Computed values

DFT (r2SCAN) run on manganese substituting for aluminum at the coincidence interface between Al-terminated θ-CuAl₂(001) and O-terminated α-quartz SiO₂(0001), preferred site, area per solute 1.08 nm², surface cell ratio 3:5, relative rotation 15°, residual SiO₂ strain 3.5% / -0.4% (remark: an idealized interface, with no sites tried inside the SiO2; the partner has distorted) finished: shortest Mn-Cu distance from the solute = 2.60 Å, shortest Mn-Al distance from the solute = 2.73 Å, Hirshfeld magnetic moment of the Mn solute = 3.78 μB, Voronoi volume of the Mn solute = 15.7 Å³